Simulation summary

Calculations on Co at the Σ7 (321)[-111] symmetric tilt grain boundary in bcc W (substituting on the most open W site, one solute atom per 0.94 nm²) with DFT-r2SCAN (remark: this method missed its lab check) yield a dopant or impurity segregation energy, bulk W substitutional site as zero (negative if trapped) of 0.05 eV.